We ran GGA-PBE on YVN2Br2 (space group R3m, rhombohedral) (at p = 1 GPa) and found that its theoretical band gap is 0.90 eV.
When ordered Mg0.75Zn0.25O (space group R-3m, rhombohedral) is calculated with PBEsol0, the theoretical smallest direct gap is 5.870 eV.
We ran PW91 on WSbF (space group P-6m2, hexagonal) (remark: doubtful: it includes the strain energy of another functional's geometry) and found that its formation energy is -0.12 eV/atom.
We ran r2SCAN meta-GGA on ZnCdHgSe3 (space group P3m1, trigonal) and found that its hole mass (harmonic mean over directions) is 0.130 m_e, its shear modulus (Hill average) is 17.47 GPa, its Young's modulus (Hill average) is 47.31 GPa, its elastic constant C11 is 79.19 GPa and its elastic constant C12 is 39.65 GPa.